Calculated properties

Hf2CN (space group R-3m), (10-14) slab by the study of adsorption in HSE06 (starting from r²SCAN's structures) → E_ads(O) from HSE06 0.199 eV
MgZnS2 (magnesium zinc sulfide) (space group Pna2_1), (010) slab by the study of adsorption in HSE06 (starting from r²SCAN+rVV10's structures) → E_ads(O) from HSE06 1.87 eV, E_ads(S) from HSE06 0.85 eV, ΔΔE_ads(O − S) from HSE06 hybrid DFT 1.02 eV
Y2GeP (space group Cmcm), (010) surface by the study of adsorption in HSE06 (starting from r²SCAN's structures) → E_ads(O) from HSE06 -1.62 eV, E_ads(S) from HSE06 -2.12 eV, ΔΔE_ads(O − S) from HSE06 hybrid DFT 0.51 eV
MgBe2Se3 (space group Cc), (010) surface by the study of adsorption in HSE06 (starting from r²SCAN+rVV10's structures) → E_ads(O) from HSE06 1.32 eV, E_ads(S) from HSE06 0.57 eV, ΔΔE_ads(O − S) from HSE06 hybrid DFT 0.75 eV
beta-WB (space group Cmcm), (111) slab by the study of adsorption in HSE06 (starting from r²SCAN's structures) → E_ads(O) from HSE06 -0.567 eV
CdAlSbTe (space group R3m), (11-20) slab by the study of adsorption in HSE06 (starting from r²SCAN+rVV10's structures) → E_ads(O) from HSE06 -0.02 eV, E_ads(S) from HSE06 -0.33 eV, ΔΔE_ads(O − S) from HSE06 hybrid DFT 0.31 eV
intermetallic Ta2Mo (space group I4/mmm), (103) slab by the study of adsorption in HSE06 (starting from r²SCAN's structures) → E_ads(O) from HSE06 -2.422 eV
WMoSi4 (space group P4/mmm), (110) surface by the study of adsorption in HSE06 (starting from r²SCAN's structures) → E_ads(O) from HSE06 -0.973 eV
Cu3SbTe4 (space group I-42m), (112) slab by the study of adsorption in HSE06 (starting from r²SCAN+rVV10's structures) (remark: on one of two sides that nearly tie) → E_ads(O) from HSE06 2.18 eV, E_ads(S) from HSE06 0.99 eV, ΔΔE_ads(O − S) from HSE06 hybrid DFT 1.19 eV
Sr2BeP2 (space group Cmc21), (130) surface by the study of adsorption in HSE06 (starting from r²SCAN's structures) → E_ads(O) from HSE06 -0.67 eV, E_ads(S) from HSE06 -1.21 eV, ΔΔE_ads(O − S) from HSE06 hybrid DFT 0.54 eV
Nb2CuSi2 (niobium copper silicide) (space group Immm), (121) slab by the study of adsorption in HSE06 (starting from r²SCAN's structures) → E_ads(O) from HSE06 -0.866 eV
CuTa2Te4 (copper tantalum telluride) (space group C2/m), (20-1) slab by the study of adsorption in HSE06 (starting from r²SCAN's structures) → E_ads(O) from HSE06 0.389 eV
HgIn4P4S (space group R3m), (11-20) slab by the study of adsorption in HSE06 (starting from r²SCAN's structures) → E_ads(O) from HSE06 1.00 eV, E_ads(S) from HSE06 0.10 eV, ΔΔE_ads(O − S) from HSE06 hybrid DFT 0.90 eV
MgZr3C2 (magnesium zirconium carbide) (space group P6_3/mmc), (0001) slab by the study of adsorption in HSE06 (starting from r²SCAN's structures) → E_ads(O) from HSE06 -3.301 eV
intermetallic Sc3Rh4Ga (space group R-3m), (01-18) slab by the study of adsorption in HSE06 (starting from r²SCAN's structures) → E_ads(O) from HSE06 -1.838 eV
BiScS3 (space group P21/m), (001) surface by the study of adsorption in HSE06 (starting from r²SCAN+rVV10's structures) → E_ads(O) from HSE06 2.41 eV